We ran the Boltzmann equation for a metal (on r²SCAN's electron-phonon coupling, with PBEsol's spin-orbit correction) on LaSnBi [#63] and found that its r2SCAN electron mean free path at 300 K, including any spin-orbit correction is 7.8 nm, its r2SCAN electron-phonon resistivity at 300 K, SOC-corrected where applicable is 36.89 μΩ-cm, its line resistivity at 8 nm linewidth and 300 K (square cross-section, r2SCAN with any spin-orbit coupling correction) is 49.6 μΩ-cm, its Drude relaxation time at 300 K (r2SCAN, with any spin-orbit correction) is 11.0 fs, its electrical resistivity anisotropy ratio (max/min) is 7.44 and its electron-phonon resistivity at 300 K along the direction of highest conductivity is 24.44 μΩ-cm.
When CaCr<sub>3</sub>(P<sub>2</sub>O<sub>7</sub>)<sub>2</sub> [#14] is calculated with r²SCAN+U (remark: the crystal is unstable), the energy liberated by reaction with solid H2O is 1.45 eV per molecule.
When Pb<sub>3</sub>SiO<sub>8</sub> [#71] is calculated with r²SCAN, the crystal density is 8.70 g/cm³, the decomposition energy (negative if stable) is 170 meV/atom, the atomization energy per atom is 4.30 eV atom⁻¹ and the Fermi-level density of states is 0.01 per eV per atom.
We ran r²SCAN, from the optical spectrum on ScPtGe [#62] and found that its plasma frequency of the Drude term is 4.00 eV.
We ran r²SCAN on the (110) surface of Ta7Mo5 [P4/mmm] and found that its E<sub>vac</sub> − E<sub>F</sub> is 4.7 eV.
When Tb<sub>5</sub>MgIn<sub>3</sub> [#193] is calculated with r²SCAN, the crystal density is 7.79 g/cm³, the decomposition energy (negative if stable) is 7 meV/atom and the Fermi-level density of states is 0.64 per eV per atom.
When ZnIn<sub>2</sub>SnO<sub>6</sub> [#73] (temperature: 300) is calculated with HSE06, the HSE06 lattice thermal conductivity κ<sub>lat</sub> in the c direction at 300 K from the phonon Boltzmann equation is 5.35 W/mK.
When Dy4Ni3Ir [Pmm2] is calculated with phonons alone in r²SCAN, at 300 K, the r2SCAN electron mean free path at 300 K is 4.6 nm.
We ran r²SCAN+rVV10 on the (100) face of cobalt sulfarsenide [#198] (no spin) and found that its E<sub>surf</sub> is 1.4 J m⁻².
When TiTcSn<sub>4</sub> [#97] is calculated with r²SCAN, the bulk modulus B<sub>0</sub> is 109 GPa.
When ScHfN<sub>2</sub> [#166] is calculated with anisotropic Eliashberg theory in PBEsol, the anisotropic Eliashberg T<sub>c</sub> is 0.9 K.
We ran G0W0@r²SCAN on ZrOsSi [#62] and found that its excited-electron lifetime at 2 eV from one-shot GW is 9.8 fs, its mean free path for inelastic scattering of 2 eV electrons at the G0W0 level is 2.5 nm, its mean free path for inelastic scattering of 5 eV electrons at the G0W0 level is 0.7 nm, its inelastic lifetime τ of 2 eV holes in the G0W0 approximation is 6.3 fs and its G0W0 hole inelastic mean free path at 2 eV is 1.2 nm.
When Th<sub>2</sub>In [#140] is calculated with r²SCAN, the crystal density is 10.39 g/cm³, the decomposition energy (negative if stable) is 8 meV/atom, the atomization energy per atom is 5.04 eV atom⁻¹ and the Fermi-level density of states is 0.81 per eV per atom.
When Co<sub>3</sub>NiSi<sub>8</sub> [#221] is calculated with r²SCAN, the shear elastic modulus is 86 GPa and the elastic modulus is 225 GPa.
When La<sub>2</sub>Pd<sub>2</sub>O<sub>7</sub> [#227] is calculated with r²SCAN, the mean atomic volume is 13 Å³/atom.
We ran phonons alone in r²SCAN, at 300 K on Li3Cd2In3 [Immm] and found that its r2SCAN electron mean free path at 300 K, including any spin-orbit correction is 11.2 nm and its r2SCAN electron-phonon resistivity at 300 K, SOC-corrected where applicable is 10.29 μΩ-cm.
When Sc<sub>2</sub>Ni<sub>2</sub>Cu [#71] is calculated with r²SCAN+rVV10, the mean atomic volume is 15 Å³/atom.
When calcium hexafluoroplatinate [#148] is calculated with the Bethe-Salpeter equation for an X-ray absorption spectrum (on r²SCAN's bands), the X-ray absorption cross section at the first maximum of the fluorine K edge from the Bethe–Salpeter equation is 1.95 Mb.
When Cd<sub>2</sub>SnSiAs<sub>4</sub> [#82] is calculated with perturbation theory (r²SCAN), the electronic relative permittivity ε<sub>el</sub> provided to AMSET is 12.6.
We ran AMSET without the carriers' screening of phonons (r²SCAN's bands fitted to HSE06's, with spin-orbit coupling) on Ba<sub>3</sub>In<sub>4</sub>O<sub>9</sub> [#155] and found that its relative contribution of polar optical phonons to hole scattering in the pure crystal at 600 K is 97 %, its AMSET peak σS² along the most favorable axis divided by σS² along the least favorable axis at equal p-type doping and 600 K is 4.8, its AMSET best-axis power factor S²σ at optimal hole doping at 600 K is 4.4 μW/(cm K²), its AMSET electrical conductivity at 600 K for a hole concentration of 10¹⁹ cm⁻³ is 1 S/cm and its hole mobility at p = 10¹⁹ cm⁻³ and 600 K (AMSET) is 1 cm² V⁻¹ s⁻¹.
We ran HSE06 on delafossite LaCuO<sub>2</sub> and found that its largest eigenvalue of the κ<sub>l</sub> tensor at 300 K (HSE06 + BTE) is 24.25 W/mK.
We ran r²SCAN on HgZn<sub>3</sub>Te<sub>4</sub> [#121] and found that its electronic part of the relative permittivity (ε<sub>el</sub>) is 8.87.
We ran r²SCAN on BiMn<sub>2</sub>O<sub>6</sub> [#162] and found that its maximum on-site magnetic moment is 2.38 μB, its saturation magnetic polarisation J<sub>s</sub> is 0.61 T, its Fermi-level spin polarization magnitude is 26 % and its energy by which FM order is favored over the best competing order is 5 meV per magnetic atom.
We ran r²SCAN+rVV10 on Rb3Se2S [P-62m] and found that its shear elastic modulus is 8 GPa and its elastic modulus is 21 GPa.